formula, space group, system, method, remark, result
CoI2, C2/m, -, rVV10, -, DOS within ~0.4 eV of E_F 1.003 states/eV per atom; spin polarization near the Fermi level -26.31 %; highest spin moment of any atom 1.684 μ_B
cubic LiGaIr₄O₈, "F4̄3m, #216", same cell size and shape as LiInIr₄O₈, DFT (PBE), doubtful, DOS within ~0.4 eV of E_F 0.381 states/eV per atom
tetragonal Pd₃As, "I4̄, #82", "(001) biaxial strain, ε = +1%", DFT (PBEsol), -, DOS within ~0.4 eV of E_F 0.430 states/eV per atom; strain energy E_s 1.265 meV per atom; average in-plane stress (tensile positive) 1.384 GPa
orthorhombic AuFeSe₂, "Amm2, #38", -, DFT (PBE), -, DOS within ~0.4 eV of E_F 0.590 states/eV per atom; spin polarization near the Fermi level -55.95 %; highest spin moment of any atom 3.265 μ_B
tetragonal Co₂Ni₃Si₁₀, "I4/mmm, #139", -, DFT (PBE), -, DOS within ~0.4 eV of E_F 0.207 states/eV per atom
hexagonal NbSeS, "P6̄m2, #187", -, rev-vdW-DF2, doubtful, DOS within ~0.4 eV of E_F 0.707 states/eV per atom
rhombohedral Ta₂Si₄C₅, "R3̄m, #166", under 4.5 GPa, DFT (PBEsol), -, DOS within ~0.4 eV of E_F 0.177 states/eV per atom
Mo3ReS5Se3, P3m1, +2.4% uniaxial strain along [11-20], rev-vdW-DF2, -, DOS within ~0.4 eV of E_F 0.298 states/eV per atom; strain energy E_s 4.915 meV per atom; axial stress under uniaxial loading (tensile positive) 3.325 GPa
NiCu7In4, P-3m1, -, DFT-LDA, -, DOS within ~0.4 eV of E_F 0.266 states/eV per atom
orthorhombic RuCo₁₁, "Pmm2, #25", "(001) biaxial strain, ε = -2%", r2SCAN meta-GGA, -, DOS within ~0.4 eV of E_F 0.864 states/eV per atom; spin polarization near the Fermi level -59.39 %; highest spin moment of any atom 1.944 μ_B
monoclinic Au₂CuSn₃, "C2/m, #12", -2% [010] uniaxial strain, DFT (PBE), -, DOS within ~0.4 eV of E_F 0.375 states/eV per atom; axial stress under uniaxial loading (tensile positive) -0.666 GPa
hexagonal HfZr₅N₆, "P6̄m2, #187", -, PW91, -, DOS within ~0.4 eV of E_F 0.271 states/eV per atom